First-principles data

| crystal | system | theory | remark | lower end of the W–W bond-length range [Å] | longest W–W bond [Å] | surface–adsorbate W–C bond length [Å] | surface–adsorbate W–Ru bond length [Å] |
|---|---|---|---|---|---|---|---|
| bare W(110) | surface W atom (bonded to 10 W, and to C and Ru of the adsorbate; 0.1 Å above the adsorbate-free surface's top heavy atom) beside intact adsorbed Ru(EtCp)2, coverage 0.88 per nm² | r2SCAN+rVV10 | partly dissociated, with a bond stretched by over 18% | 2.67 | 3.34 | 2.40 | 2.69 |